r2SCAN gives Y3Pd3Ga (C2/m) a reflectance (450 nm) of 42 %, a reflectance (550 nm) of 52 %, a reflectance (633 nm) of 58 % and a reflectance (650 nm) of 58 %.

HSE06 gives Y<sub>2</sub>ZnS<sub>4</sub> (Pnma, No. 62) a calculated least direct gap of 3.38 eV and a calculated band gap with spin-orbit coupling of 3.36 eV.